formula; space group; case; method; remark; result
HfZrGe₂O₈; #82; (001) biaxial strain, ε = -1.5%; GGA-PBEsol; -; "ΔE vs. the undeformed cell 7.433 meV per atom; average in-plane normal stress (+ tensile, − compressive) -7.462 GPa"
CsTlF3; Fm-3m; +1.6% biaxial strain in the (110) plane, other dimensions held; PET-OMAD-S (machine-learned potential); -; "ΔE vs. the undeformed cell 2.378 meV per atom; average in-plane normal stress (+ tensile, − compressive) 1.064 GPa"
CuZn₄; #12; uniaxial strain ε = +1% along [100]; GGA-PBE; doubtful; ΔE vs. the undeformed cell 0.430 meV per atom
SnPtS₄; -; 2D sheet, both in-plane lattice constants changed by +2.4%; GGA-PBEsol; -; "ΔE vs. the undeformed cell 12.98 meV per atom; average in-plane stress σ2D (+ tensile, − compressive) 2.279 N/m"
Sr₂FeOsO₆; #225; (111) biaxial strain, ε = +3%; PET-OMat-S (machine-learned potential); -; "ΔE vs. the undeformed cell 18.72 meV per atom; average in-plane normal stress (+ tensile, − compressive) 7.845 GPa"
Al₂TaNbS₈; #5; +3% biaxial (001) strain at constant perpendicular cell length; GGA-PBEsol; -; "ΔE vs. the undeformed cell 5.239 meV per atom; average in-plane normal stress (+ tensile, − compressive) 1.197 GPa"
cobalt(II) chloride; -; 2D sheet, both in-plane lattice constants changed by +2.4%; PET-OMat-S (machine-learned potential); -; "ΔE vs. the undeformed cell 6.839 meV per atom; average in-plane stress σ2D (+ tensile, − compressive) 1.257 N/m"
MnFe₆Co; #123; -1.5% biaxial (001) strain at constant perpendicular cell length; PET-OMat-S (machine-learned potential); -; "ΔE vs. the undeformed cell 5.909 meV per atom; average in-plane normal stress (+ tensile, − compressive) -5.660 GPa"